DFT results

ordered InTe0.5Se0.5 (space group P-6m2), ε_biax = +1.5% in the (0001) plane by rev-vdW-DF2 → energy relative to the unstrained cell 2.801 meV/atom, mean in-plane stress, positive in tension 0.894 GPa
AuAg (space group Pmmn) by DFT-PBEsol → mean distance to the nearest neighbour 2.863 Å, lattice constant a 2.872 Å, lattice constant b 4.045 Å, mean distance from the Ag site to its 12 nearest neighbours 2.870 Å
alpha-WO3 (space group P4/nmm), +2.25% [001] uniaxial strain, lateral dimensions fixed by PW91 → energy relative to the unstrained cell 2.829 meV/atom, uniaxial stress, positive in tension 2.420 GPa
FeTe, sheet by DFT-r2SCAN (remark: doubtful; without LO-TO splitting) → highest zone-center phonon 256 cm⁻¹
MoVSe4 (space group P-6m2) by DFT-HSE06 → magnetic moment 0.2 μB per atom
MnCoAlSi (space group F-43m) by vdW-DF-C09 → bulk modulus 216 GPa
ordered Al0.25Ga0.75Sb0.25P0.75 (space group R3m) by DFT (LDA) → hole mass (harmonic mean over directions) 0.167 m_e
hexagonal Gd2O3 (space group P-3m1) by DFT-PBEsol → theoretical band gap 3.0 eV; vs lab value: Gd2O3 (bixbyite, Ia-3): band gap = 5.3 eV
ordered Ba0.5Ca0.5TiO3 (space group P4mm) by WC (remark: doubtful: it relaxed to a cell whose proportions differ from the given one's by over 8%) → volume 12 Å³ per atom
RbAu3Se2 (space group P-3m1), under biaxial strain of +3.6% in the (0001) plane, other dimensions fixed by DFT-PBEsol → hole mass (harmonic mean over directions) 0.469 m_e, energy relative to the unstrained cell 8.024 meV/atom, mean in-plane stress, positive in tension 1.139 GPa
Al2NP (space group P3m1), -1.2% uniaxial strain parallel to [1-100] by DFT-PBE → volume 15 Å³ per atom
ordered Hf0.5Zr0.25Ti0.25Si (space group Pm), ε_biax = -1.6% in the (010) plane by revPBE → density of states within about 0.2 eV of the Fermi level 0.241 states/eV per atom